compound; case; method; remark; segregation energy from a substitutional site in bulk MoSi2 (negative if bound) [eV]
MoSi2 (C11b), (114)[1-10] symmetric tilt GB, As on Si site; on a Si site at a distance of 1.6 Å from the grain boundary plane, 1 solute atom per 0.81 nm² of boundary; r²SCAN; not checked against measurements; -0.15